With r2SCAN+SOC, we obtain for SnSe2 in Ibam, #72 a valence spin splitting of 0.00 meV, a valence spin splitting coefficient α of 0.00 eV Å, a conduction spin splitting of 0.00 meV and a conduction spin splitting coefficient α of 0.00 eV Å.